Computed values

| Crystal | Space group | System | Theory | Remark | E$_{surf}$ [J m⁻²] |
|---|---|---|---|---|---|
| Ti$_3$Ru$_2$OsP$_3$ (110) | #62 | - | r²SCAN+rVV10 | - | 2.43 |
| Li$_2$Mn$_2$N$_3$ (20$\bar{1}$) | #12 | - | r2SCAN | - | 0.63 |
| CaTi$_2$NbIn$_2$ (001) | #123 | - | r2SCAN | - | 1.01 |
| ULi2P2 | P-3m1, trigonal | (0001) face | r²SCAN+rVV10 | - | 0.51 |
| Na3BeF5 | I4/mcm | (101) surface, another cut | r2SCAN | may be polar | 0.73 |
| K2ZnMo2O8 | P-4 | (001) surface | r²SCAN+rVV10 | - | 0.23 |
| Ag2HgGeTe4 | I-4 | (101) surface | r²SCAN+rVV10 | - | 0.34 |
| KNaLi$_2$Mg$_2$Si$_2$S$_8$ (100) | #81 | - | r²SCAN+rVV10 | - | 0.56 |
| Be8Si3 | Ibam | (031) surface | r2SCAN | perhaps lowered by a distortion | 0.37 |
| LiHf$_2$Ta$_3$P$_6$ (11$\bar{2}$0) | #193 | - | r2SCAN | - | 1.31 |
| ReB2-type ruthenium diboride (10$\bar{1}$1) | - | - | r²SCAN+rVV10 | - | 2.83 |
| Sc$_2$B$_2$S (10$\bar{1}$3) | #187 | - | r2SCAN | - | 1.70 |
| TlIn$_5$P$_6$ (2$\bar{1}$$\bar{1}$2) | #157 | - | r²SCAN+rVV10 | may be polar | 0.93 |
| HfZrO (12$\bar{2}$) | #14 | - | r2SCAN | - | 2.04 |
| ScIn$_4$S$_7$ (10$\bar{2}$) | #12 | - | r²SCAN+rVV10 | - | 0.45 |
| TlPb$_2$LaSnSe$_4$S (21$\bar{3}$0) | #186 | - | r2SCAN | - | 0.42 |
| Zr$_4$BeB$_7$ (221) | #35 | - | r2SCAN | - | 2.91 |
| MgNiSi (112) | #62 | spin polarization neglected | r2SCAN | - | 1.33 |
| MgAl$_2$GeN$_4$ (120) | #31 | - | r2SCAN | - | 2.14 |
| PbBiFeTiO$_6$ (10$\bar{1}$4) | #146 | - | r²SCAN+U | - | 0.89 |
| ScTc$_2$SiC (112) | #63 | - | r2SCAN | - | 1.97 |
| ordered Hg$_{0.25}$Cd$_{0.75}$Se$_2$ (10$\bar{1}$1) | #148 | - | r²SCAN+rVV10 | - | 0.41 |
| V6IrSi | P-4m2 | (210) surface | r2SCAN | - | 2.94 |
| CsAuZn (11$\bar{2}$0) | #166 | - | r2SCAN | - | 0.33 |
| PrOs$_4$B$_4$ (110) | #86 | - | r2SCAN | - | 2.25 |
| C$_2$H$_2$B$_3$N$_3$ (11$\bar{2}$3) | #160 | - | r²SCAN+rVV10 | - | 3.70 |
| Sn2SeS | Pmc21 | (012) surface | r2SCAN | - | 0.23 |
| LiGaGe$_2$Si$_5$As$_2$ (0001) | #156 | - | r²SCAN+rVV10 | - | 0.36 |
| spinel MgIn2O4 | Fd-3m | (210) surface | r2SCAN | - | 1.47 |
| disilicon dinitride oxide (Si$_2$ON$_2$) | #41 | (011) surface plane | r2SCAN | may be polar | 2.87 |
| FeB-type manganese monoboride (102) | #62 | - | r2SCAN | - | 2.91 |
| BiSnSe$_2$ (111) | #123 | - | r²SCAN+rVV10 | perhaps lowered by a distortion | 0.21 |